1. V2Nb2CN3 in P4mm: PET-OMAD-S (machine-learned potential) (remark: without LO-TO splitting) ω_max(Γ) 668 1/cm
2. AgLiSe in Cmme, No. 67: PET-OMat-S+D3(BJ) (machine-learned potential) atomic volume 20.6 Å³ per atom
3. ordered Cd0.25Hg0.75Te in Pmm2, No. 25: PBE0 atomic volume 35.2 Å³ per atom
4. Ta2NbSi2 in P4/mbm: DFT-r2SCAN formation energy -0.62 eV per atom